Calculated properties

| compound | space group | case | functional | remark | result |
|---|---|---|---|---|---|
| LaMoN3 | P21/m, monoclinic | (001) in-plane biaxial strain of +2% | DFT-PBEsol | - | V/N 17 Å³ per atom |
| Ag2CuGeSe2Te2 | P1, triclinic | - | DFT-PBEsol | - | mass density 6.016 g/cm³; mean nearest-neighbour (NN) spacing 2.439 Å; lattice parameter a 7.267 Å; b 7.271 Å; unit-cell edge length c 8.562 Å; mean distance d_avg of the 3 nearest atoms from the Cu site 2.405 Å |
| SrY3Mg4 | P4/mmm | - | PET-OMat-S (machine-learned potential) | - | Hill-averaged shear modulus GH 17.64 GPa; Hill Young's modulus EH 45.23 GPa; elastic stiffness coefficient c11 70.89 GPa; elastic stiffness coefficient c12 3.44 GPa; elastic stiffness coefficient c13 29.18 GPa; elastic stiffness coefficient c33 45.30 GPa |
| CsYCdCl6 | P312, trigonal | - | DFT-PBEsol | - | elastic stiffness coefficient c33 14.47 GPa; elastic stiffness coefficient c44 5.91 GPa; Hill-averaged Poisson ratio 0.342; longitudinal sound speed in the polycrystalline material 2.730 km/s; transverse acoustic velocity vT in polycrystalline form 1.337 km/s; elastic Debye temperature θD 137.7 K |
| Au4MnTe4 | I-42m, tetragonal | - | r2SCAN+rVV10 | - | V/N 27 Å³ per atom |
| La2NiCu | Fm-3m | - | SevenNet-0 (machine-learned potential) | - | elastic Debye temperature θD 135.5 K |
| SiTe3 | P4/mmm, tetragonal | - | MACE-MPA-0 (machine-learned potential) | without LO-TO splitting | highest-frequency Γ mode without LO–TO splitting 116 1/cm |
| KLiSn4Br10 | I422, tetragonal | using the KLiSn4I10 cell parameters | DFT-r2SCAN | - | mean nearest-neighbour (NN) spacing 2.866 Å; mean distance between the Br site and its first-shell neighbors 3.025 Å |
| Ru3OsTe4Se4 | C2/m, monoclinic | - | DFT-r2SCAN | doubtful: the gap is so narrow that the bands may be crossed or inverted | computed energy gap 0.1 eV |
| HfZr2SiC4 | P3m1 | at 2.5 GPa | TASK | - | computed smallest valence-to-conduction band gap at the same k-point 1.486 eV |
| Pt3AgCd2 | P4/mmm, tetragonal | using the Pt3AgZn2 cell parameters | DFT-PBEsol | - | reflectance (589 nm) 58.08 %; refractive index at 589 nm 2.470; k at 589 nm 3.396; refractive index at 193 nm 1.589; k at 193 nm 1.565 |
| Cu2CrSe4 | I-42m, tetragonal | uniaxially strained by -1% along [001] | rev-vdW-DF2 | doubtful: the gap is so narrow that the bands may be crossed or inverted | computed smallest valence-to-conduction band gap at the same k-point 0.358 eV |
| KLiCrO4 | I-4 | -1% biaxial strain in the (001) plane | DFT-PBEsol | - | computed energy gap 3.0 eV |
| NpCuPO | P4/nmm | +2.4% uniaxial strain along [001] | DFT-HSE06 | - | net spin moment 0.7 μB per atom |
| LiAu4 | Immm | - | DFT-PBEsol | - | K0 133 GPa |
| Mg4Pd3In | P4/mmm | - | PET-MAD-S 1.6 (machine-learned potential) | - | Hill-averaged shear modulus GH 29.49 GPa; Hill Young's modulus EH 78.72 GPa; elastic stiffness coefficient c11 131.3 GPa; elastic stiffness coefficient c12 40.90 GPa; elastic stiffness coefficient c13 73.75 GPa; elastic stiffness coefficient c33 82.19 GPa |
| Sn4GeS4Se6 | P3m1 | - | HSE06+D3 | - | lattice parameter a 3.700 Å; unit-cell edge length c 31.08 Å; mass density 5.179 g/cm³; mean nearest-neighbour (NN) spacing 2.602 Å |
| HfSnS3Se | Pm, monoclinic | - | rev-vdW-DF2 | - | min. optical phonon freq. at Γ (imag. as negative) 45.80 1/cm |
| C17H10N5O8Te4 | P-1 | - | r2SCAN+D3(BJ) | - | formation energy per atom -0.1 eV atom⁻¹ |
| Sc2ZrTaN4 | P2/m, monoclinic | uniaxially strained by +2.25% along [001] | TASK | - | mean density of states in a window of roughly ±0.2 eV centred on EF 0.254 states/eV per atom |
| Ti3Sn | Pm-3m, cubic | +1.6% biaxial (001) strain at constant perpendicular cell length | DFT (LDA) | doubtful: the average over energy may be far from the value at the Fermi level itself, and can even change the other way | mean density of states in a window of roughly ±0.2 eV centred on EF 1.485 states/eV per atom |
| C6H16B2Cl4N2 | P-1, triclinic | - | sX-LDA | - | computed energy gap 6.9 eV |
| Ni12In2AlGa | I4/mmm, tetragonal | (001) in-plane biaxial strain of -2.4% | DFT-PBEsol | - | V/N 12 Å³ per atom |
| NaPb2GaO4 | I-42m, tetragonal | - | DFT-PBEsol | - | min. optical phonon freq. at Γ (imag. as negative) 51.13 1/cm |
| IrC6N6H3 | P-31m, trigonal | - | PET-OMat-S (machine-learned potential) | - | formation energy per atom 0.1 eV atom⁻¹ |
| HfPd2In | P4/mmm | +1.6% biaxial strain in the (001) plane, other dimensions held | DFT-PBEsol | without LO-TO splitting | highest-frequency Γ mode without LO–TO splitting 159 1/cm |
| In3BP4 | R-3m, rhombohedral | at 6 GPa | DFT-r2SCAN | - | V/N 17 Å³ per atom |
| YFe2N6 | P6/mmm, hexagonal | - | DFT-PBEsol | - | mass density 5.595 g/cm³; mean nearest-neighbour (NN) spacing 1.574 Å; lattice parameter a 5.158 Å; unit-cell edge length c 3.667 Å; mean distance d_avg of the 2 nearest atoms from the N site 1.595 Å |
| Sn3Ge2Si7 | Cm, monoclinic | - | PET-OMat-S (machine-learned potential) | - | elastic Debye temperature θD 351.6 K |
| beta-Ta2N | - | (0001) in-plane biaxial strain of -1.5% | DFT-PBEsol | - | V/N 13 Å³ per atom |
| In4SnS4 | Pa-3 | - | DFT (LDA) | - | CBM effective mass 0.15 m₀ |
| SrYF5 | Immm, orthorhombic | - | DFT-r2SCAN | - | V/N 20 Å³ per atom |